Simulation summary

| compound | symmetry | theory | result |
|---|---|---|---|
| AgTi₃S₆ | #148 | r²SCAN | field gradient Vzz (Ag) -1.71 ×10²¹ V/m²; field gradient's asymmetry (Ag) 0.00; field gradient Vzz (S) 2.61 ×10²¹ V/m²; field gradient's asymmetry (S) 0.28; quadrupole coupling size (S) 4.38 MHz; highest NQR line (S) 2.22 MHz |
| MgAuIn | #189 | r²SCAN | field gradient Vzz (Mg) -0.38 ×10²¹ V/m²; field gradient's asymmetry (Mg) 0.01; quadrupole coupling size (Mg) 1.81 MHz; highest NQR line (Mg) 0.543 MHz; field gradient Vzz (In) 9.92 ×10²¹ V/m²; field gradient's asymmetry (In) 0.24 |
| MgZr₂Co₃ | #123 | r²SCAN | field gradient Vzz (Mg) -0.40 ×10²¹ V/m²; field gradient's asymmetry (Mg) 0.00; quadrupole coupling size (Mg) 1.91 MHz; highest NQR line (Mg) 0.574 MHz; field gradient Vzz (Zr) 1.34 ×10²¹ V/m²; field gradient's asymmetry (Zr) 0.00 |
| Cs₂Sr₂BiAs | #99 | r²SCAN+rVV10 | field gradient Vzz (Sr) -4.37 ×10²¹ V/m²; field gradient's asymmetry (Sr) 0.70; quadrupole coupling size (Sr) 32.2 MHz; highest NQR line (Sr) 5.15 MHz; field gradient Vzz (Bi) 13.6 ×10²¹ V/m²; field gradient's asymmetry (Bi) 0.00 |
| K₂SbF₅ | #63 | r²SCAN | field gradient Vzz (Sb) -31.5 ×10²¹ V/m²; field gradient's asymmetry (Sb) 0.08; quadrupole coupling size (Sb) 414 MHz; highest NQR line (Sb) 124 MHz |
| Y₂InC | #166 | r²SCAN | field gradient Vzz (C) 0.52 ×10²¹ V/m²; field gradient's asymmetry (C) 0.00 |
| Y₃MgIn₃Te₈ | #166 | r²SCAN+rVV10 | field gradient Vzz (In) 2.22 ×10²¹ V/m²; field gradient's asymmetry (In) 0.45; quadrupole coupling size (In) 41.3 MHz; highest NQR line (In) 6.78 MHz |
| Sc₂ZrNbO | #123 | r²SCAN | field gradient Vzz (Sc) -1.68 ×10²¹ V/m²; field gradient's asymmetry (Sc) 0.93; quadrupole coupling size (Sc) 8.91 MHz; highest NQR line (Sc) 1.73 MHz; field gradient Vzz (Zr) -1.28 ×10²¹ V/m²; field gradient's asymmetry (Zr) 0.00 |